Simulation summary

Task: estimate the r²SCAN result for W-doped Σ7 (321)[-111] symmetric tilt grain boundary in fcc Ir (area per solute atom of 0.83 nm²) (remark: not checked against measurements).
Answer: segregation energy to the free surface, referenced to a substitutional solute in bulk Ir, most favourable site on either fracture surface (negative favours segregation) -0.27 eV